{"compound": "hydroxylated α-cristobalite SiO2(101) (single silanols, 4.9 OH/nm²)", "system": "band of the rock of CH3 bonded to Si (the 3rd highest in wavenumber of 3 such; one mode per cell) at the reacting site before the step O-SiMe3* + GaMe3 → O-GaMe2* + SiMe4 (earlier: SiMe3(NMe2) binds at O-H and loses NMe2 as HNMe2), computational cell 1.6 nm² in area", "method": "r2SCAN+rVV10", "remark": "such values missed their lab check in r2SCAN+rVV10; less sure, as it couples to atoms that were held", "harmonic wavenumber [cm-1]": 665, "harmonic wavenumber with D in place of H [cm-1]": 501}
{"compound": "cubic Sc2O3", "system": "nitrogen interstitial", "method": "r2SCAN with HSE06 band edges", "remark": "a lower state may be missing; such peaks were too low in GaN", "emission peak if radiative (electron capture at charge 0) [eV]": 1.82}
{"compound": "surface reaction CH3OH_ads → CH3_ads + OH_ads on Mo(110) with a Cl precoverage of 5.3 × 10¹⁴ atoms/cm²", "system": "slab area 1.12 × 10⁻¹⁴ cm² per cell", "method": "harmonic transition-state theory on r2SCAN+rVV10//rev-vdW-DF2", "remark": "the same calculation in rev-vdW-DF2 missed its lab check on clean surfaces' barriers; the layer rearranges into a higher form than its reference, and a lower one may exist; a structure isn't fully relaxed; a lower path, on which other bonds change too, may exist", "log10 of the backward rate constant in s⁻¹ (300 °C, per site at unit coverages)": -8.2}
{"compound": "2H-WSe2 (P63/mmc) with V on 12.5% of the W sites (2.0×10²¹ cm⁻³)", "system": "bulk layered crystal, periodic array of neutral dopants, at the undoped r2SCAN+rVV10 lattice, no spin-orbit coupling", "method": "TASK on r2SCAN+rVV10 geometries", "remark": "not checked against measurements", "shift on doping of the fourth-lowest level into which the conduction band edge splits (majority spin) [eV]": 0.157, "spectral weight of the fourth-lowest level into which the conduction band edge splits (majority spin) [%]": 12}
{"compound": "threefold-coordinated Si with two C and one N neighbours and an unpaired dangling bond, near the nitrided SiO2/4H-SiC(11-20) interface", "system": "0.6 Å into the 4H-SiC from interface 1, total charge 0, reaction: Si• + H2O → Si-OH + H", "method": "r2SCAN + harmonic transition-state theory", "remark": "one path at one site in one model; the bonds that change differ from those named; the reactants have a lower arrangement; only H's modes are counted; no tunnelling; not checked against measurements", "kinetic isotope effect on the forward rate, hydrogen over deuterium (at 125 °C)": 7.3, "kinetic isotope effect on the forward rate, hydrogen over deuterium (at 400 °C)": 3.2}
{"compound": "In-Ga-O in the amorphous phase (In:Ga at. ratio 2:1)", "system": "O atom (bonded to 2 In and 1 Ga at 1.85 to 2.16 Å), pristine, quenched model 7", "method": "r2SCAN", "remark": "such values missed their lab check; a learned potential made the glass", "quadrupole coupling C_Q of ¹⁷O [MHz]": 5.08, "field-gradient asymmetry η": 0.34}
{"compound": "bare β-Si3N4(0001)", "system": "C atom (bonded to 3 H and N; C-N 1.50 Å) of intact adsorbed Ta(NMe2)5, coverage 0.67 per nm²", "method": "HSE06 ΔSCF on r2SCAN+rVV10 geometries", "remark": "its lab check passed, but had no case like this; the surface is metastable, as it has a lower form; at best metastable, as a reacted form is lower", "core-level C 1s binding energy (from the vacuum level of the adsorbate-free surface, calibrated to one measured line) [eV]": 290.40}
{"compound": "orthorhombic MoN", "space_group": "Pnma, orthorhombic", "system": "phosphorus interstitial, kick-out configuration with P on the N site, in equilibrium with 1 bar P2, provided no compound precipitates", "method": "r2SCAN+rVV10 on rescaled r2SCAN geometries", "remark": "not checked against measurements; the defect's cell may have distorted, which slightly raises its energy; the small cell strains the interstitial, raising its energy", "log10 of the solubility in P atoms per host atom (100 °C)": -53.2, "log10 of the solubility in P atoms per host atom (400 °C)": -31.7, "log10 of the solubility in P atoms per host atom (800 °C)": -21.6}
{"compound": "the reaction TaCl5* → TaCl4* + Cl* on Si-terminated TaSi2(10-12) precovered with 3.9 N(CH3)2 per nm²", "system": "1.53 nm² cell", "method": "optB88-vdW//rev-vdW-DF2", "remark": "the same calculation in rev-vdW-DF2 missed its lab check on clean surfaces' barriers; the layer rearranges into a higher form than its reference, and a lower one may exist; the barrier may be far too high, as the top wasn't joined to the reactant; no saddle, as the path falls straight to the products", "energy of the proposed path's top above the adsorbed reactant [eV]": 1.45, "energy of the proposed path's top relative to the gas-phase reactant [eV]": 0.56}
{"compound": "a-SiO_x with x = 1.75 (simulation cell: Si40O70)", "system": "one N2 molecule, most favorable site in one cell, center to nearest glass atom 3.17 Å before insertion, shortest contact after insertion 3.17 Å for N–O", "method": "PBE0-D3(BJ) on r2SCAN+rVV10 geometries", "remark": "not checked against measurements; the glass is a bond-switching model", "solution energy (from the free gas, negative if bound) [eV]": -0.30}
{"compound": "zinc blende ZnO with Na on 4.17% of the cation sites and Y on 4.17% of the cation sites", "system": "stress-free, one quasi-random Zn44Na2Y2O48 cell", "method": "r2SCAN+rVV10", "mean Bader charge of Zn [e]": 1.27, "mean Bader charge of Y [e]": 2.14, "mean Bader charge of Na [e]": 0.85, "mean Bader charge of O [e]": -1.29}
{"compound": "cubic RuTi", "space_group": "Pm-3m, cubic", "system": "one F atom captured by the Ru monovacancy", "method": "RPBE on rescaled r2SCAN geometries", "remark": "not checked against measurements", "log10 of the vacancies per host atom needed to trap half of the F (100 °C)": -45.4, "log10 of the vacancies per host atom needed to trap half of the F (400 °C)": -25.3, "log10 of the vacancies per host atom needed to trap half of the F (800 °C)": -15.9}